| compound | symmetry | functional | result |
|---|---|---|---|
| monoclinic CuSnTeO6 | C2/c, #15 | DFT (r2SCAN) | energy above hull 82 meV/atom; cohesive energy 4.10 eV/atom; density 6.34 g/cm³; formation energy with spin-orbit coupling -1.145 eV/atom |
| monoclinic CuAu2F8 (copper gold fluoride) | P21/c, #14 | r2SCAN+U | energy of formation -1.39 eV per atom |
| cubic Zr-Rh-Zn compound ZrRh2Zn | Fm-3m, #225 | DFT (r2SCAN) | wavelength (dip in reflectance) 550 nm; reflectance (dip in reflectance) 33 % |
| tetragonal La-Rh-Pd-Sn compound LaRhPdSn2 | P4/nmm, #129 | DFT (r2SCAN) | unscreened plasma energy of free electrons 4.06 eV; least unscreened plasma energy over polarisations 3.14 eV; lowest plasmon 12.59 eV; plasmonic quality −ε1/ε2 at 633 nm 0.24; sunlight absorbed by an opaque piece 44 %; daylight through a 10 nm film 33 % |
| Ca2RhIrN2 | Pmmm | DFT (r2SCAN) | states at Fermi level with spin-orbit coupling 0.40 per eV per atom; cohesive energy with spin-orbit coupling 4.97 eV/atom |
| orthorhombic Co-Ni-Pd compound Co2Ni5Pd | Immm, #71 | hybrid DFT (HSE06) | computed band gap 0.00 eV |
| orthorhombic Zr2AlSi (zirconium aluminum silicide) | Amm2, #38 | DFT (r2SCAN) | mean Bader charge (Zr) 1.22 e; mean Bader charge (Al) -0.13 e; mean Bader charge (Si) -2.32 e |
| tetragonal ScIrSi3 (scandium iridium silicide) | I4mm, #107 | DFT (r2SCAN) | interband ε2 (3 eV) 15; interband ε2 (5 eV) 9.7 |